Computed values

formula & theory & F-Si bond length of the adsorbed species [Å] & Si-Cl bond length of the adsorbed species [Å] \\
\hline
SiClF3 adsorbed on Co/Si-terminated CoSi2(110) & rev-vdW-DF2 & 1.58 & 2.02 \\